First-principles data

r²SCAN gives La2AgO (Cmcm, No. 63) a density of states at the Fermi level of 0.67 per eV per atom.
r²SCAN gives La3CoGa2 (C2/c) a density of states at the Fermi level of 0.77 per eV per atom.
r2SCAN+U gives Mn3AlO6 (P-1, No. 2) a density of states at the Fermi level of 0.11 per eV per atom.
r²SCAN gives Ti3VFe2 (P4/mmm, No. 123) a density of states at the Fermi level of 0.44 per eV per atom.
r2SCAN+rVV10 predicts that SrIrGe (P4/nmm, No. 129) has a density of states at the Fermi level of 0.40 per eV per atom.
r2SCAN+rVV10 predicts that BaSrAu (I4mm, No. 107) has a density of states at the Fermi level of 0.72 per eV per atom.
r²SCAN predicts that BaCa2LaNi (P4/mmm, No. 123) has a density of states at the Fermi level of 0.73 per eV per atom.
r²SCAN predicts that Nb2Mn3Ir (C2) has a density of states at the Fermi level of 0.91 per eV per atom.
r²SCAN gives Ba2SrAg (P4mm, No. 99) a density of states at the Fermi level of 0.56 per eV per atom.
r²SCAN predicts that CuCr4RhSe8 (F-43m, No. 216) has a density of states at the Fermi level of 0.29 per eV per atom.
r²SCAN gives Sr4Ca5Mg2 (P2/m, No. 10) a density of states at the Fermi level of 0.70 per eV per atom.
r²SCAN gives Ti6ZnSb (Pm-3) a density of states at the Fermi level of 0.94 per eV per atom.